Simulation summary

When Cl6CsFePu (space group C2, No. 5) is calculated with r²SCAN+U, the electrons per atom (filled shells, Cs 5p) is 6.0, the band centre from the valence band top (filled shells, Cs 5p) is -7.49 eV, the electrons per atom (filled shells, Fe 3d) is 6.2, the band centre from the valence band top (filled shells, Fe 3d) is -3.87 eV, the electrons per atom (filled shells, Pu 6d) is 1.7 and the electrons per atom (filled shells, Pu 5f) is 5.2.
When Ba2Bi3Pd (space group Pmm2, No. 25) is calculated with r²SCAN+rVV10, the mean interband ε2 from 800 to 2500 nm is 18.
When C8H18Cl2N6O4Pt (space group P-1) is calculated with r²SCAN+rVV10, the hole mass (along b) is 2.2 m_e and the hole mass (at 7° from [10−1]) is 5.0 m_e.
We ran r²SCAN+U on F11MnNaZr2 (space group C2/m, No. 12) and found that its energy of formation is -3.73 eV per atom.